Computed values

TiCoSi [P-62m], +2.4% uniaxial strain along [11-20], other dimensions held / OFR2 / electronic density of states near the Fermi level (within about 0.2 eV) 0.733 states/eV per atom / strain-induced change in total energy 6.772 meV per atom / longitudinal stress in uniaxial tension (+) or compression (−) 7.485 GPa
ordered In0.5Al0.5S0.25Se0.75 [Cm] / rVV10 / directionally averaged hole effective mass (harmonic mean) 0.261 m_0 / shear modulus (VRH average) 15.58 GPa / Young's modulus (Voigt–Reuss–Hill average) 39.73 GPa / maximum zone-centre vibrational frequency of the computational cell 362.7 cm-1 / Hill-averaged Poisson ratio 0.275
GaAl2P3 [I-4m2], -1% biaxial strain in the (001) plane / DFT-PBEsol / calculated lowest direct band-gap energy E_dir 1.776 eV
Pb3As4 [P-43m] / DFT (r2SCAN) / cell volume per atom 30.4 Å³/atom
ordered NaMgP0.5As0.5 [P4mm] / LDA (VWN) / calculated band-gap energy 1.18 eV
ordered Ga0.25Al0.75P0.5Sb0.5 [Cm] / DFT (r2SCAN) / cell parameter a 13.59 Å / cell length b 4.110 Å / c 7.132 Å / mass density 3.861 g/cm^3 / mean nearest-neighbor separation 2.448 Å / conventional unit cell angle β 100.0 deg
MgTlBiCl6 [P312] / DFT-PBEsol / low-frequency dielectric constant 10.6
Cd4Zn3S7 [R3m] / DFT-PBEsol / directionally averaged hole effective mass (harmonic mean) 0.392 m_0 / shear modulus (VRH average) 22.26 GPa / Young's modulus (Voigt–Reuss–Hill average) 60.07 GPa / C11 98.82 GPa / C12 48.30 GPa
RbK3AuICl2 [Pm] / SOGGA (remark: doubtful: it includes the strain energy of another functional's geometry) / excess enthalpy over a mechanical mixture of P2/m Rb4AuICl2 and P2/m K4AuICl2 3.717 meV per atom
MgTi2Au3 [P4/mmm] / DFT-PBEsol / heat of formation -0.46 eV/atom
BaZnAgSnGe [Imm2] / PET-OMAD-S (machine-learned potential) / heat of formation -0.40 eV/atom
ordered Mg0.6Zn0.4Te [I-4m2] / DFT (r2SCAN) (remark: without LO-TO splitting) / highest Γ-point phonon frequency 298 cm-1
BaPtPb3 [I4mm] / optB88-vdW / K0 45 GPa
Al7P2As3Sb2 [R3m] / AM05 / calculated band-gap energy 0.33 eV
Pb2CdTeO6 [Fm-3m] / DFT-PBEsol / cell volume per atom 14.0 Å³/atom
Na2YAgI5Br [P1] / PET-OMat-S (machine-learned potential) (remark: without LO-TO splitting) / highest Γ-point phonon frequency 182 cm-1
wurtz-stannite Ag2CdSiS4 / DFT-PBEsol / cell volume per atom 21.5 Å³/atom
ordered Hf3Te1.5Se0.5 [Amm2] / HSE06+D3(BJ) / electronic density of states near the Fermi level (within about 0.4 eV) 0.328 states/eV per atom / excess enthalpy over a mechanical mixture of I4/mmm Hf3Te2 and I4/mmm Hf3Se2 12.83 meV per atom
Ga3B2As5 [I-4m2], on the lattice of Al3B2As5 / DFT (r2SCAN) / mean nearest-neighbor separation 2.291 Å / average Ga-site bond length (4 nearest neighbors) 2.401 Å
RbNa2AgO2 [Pnnm] / DFT (r2SCAN) / low-frequency dielectric constant 9.1
Ba2Co3S5 [Cmmm] / hybrid DFT (HSE06) (remark: not the ground state) / heat of formation -1.18 eV/atom
LaNi2SbC [Cmcm] / DFT (LDA) (remark: doubtful: it includes the strain energy of another functional's geometry) / heat of formation -0.28 eV/atom
VMoF6 [R-3], +0.75% uniaxial strain along [11-20] / HISS (remark: without LO-TO splitting) / highest Γ-point phonon frequency 659 cm-1
CsGeSbI6 [P312] / r2SCAN0 / calculated band-gap energy 3.86 eV